Calculated properties

Crystal; Method; Remark; E_a from the adsorbed reactant [eV]
CNH2(ads) → CNH(ads) + H(ads) on C54-TiSi2(131) (Si/Ti termination, a < b < c); rev-vdW-DF2; this method missed its lab check; 1.25